DFT (PBEsol) run on Mn substituting for Cu at the Σ5 (310)[001] symmetric tilt grain boundary in fcc Cu, one Mn atom per 0.20 nm² of boundary, pulled along its normal at 0 K with the lateral lattice held, 40-site bicrystal 3.6 Å across at its narrowest with boundaries 12 Å apart, strain counted from the clean bicrystal's length, tension positive finished: σnn(ε = 0%) = -0.2 GPa, σnn(ε = 3%) = 5.2 GPa, σnn(ε = 6%) = 9.5 GPa, σnn(ε = 9%) = 13.2 GPa, σnn(ε = 12%) = 16.4 GPa, σnn(ε = 15%) = 18.8 GPa